Within PBEsol, the band of the rock of CH3 bonded to C (mixed with the rock of CH2 bonded to two C; rock of CH2 bonded to C and Si; one mode per cell) at the reacting site after the step Si-H* + Si(nPr)Cl3 → Si-Si(nPr)Cl2* + HCl on H/Si(100)-(2×1) at 1 ML coverage (one H on each dimerized Si) (A_cell = 1.2 nm²) (remark: the product may have lower forms) is found to have a harmonic frequency of 765 cm^-1.

Within HSE06 (relaxed in HSE06), N on O's site in amorphous Ga-Zn oxide (Ga:Zn = 1:5) (at an O site originally bonded to Zn at 1.85 Å, Zn at 1.94 Å, Zn at 2.02 Å, Zn at 2.44 Å) (remark: a learned potential made the glass; not checked against measurements, and a related check on crystals missed; one site in one model; includes a lasting rearrangement of the glass) is found to have a donor ionization energy (+1/0) of 0.70 eV and a charge-state transition level (+1/0) referenced to the VBM of 1.87 eV.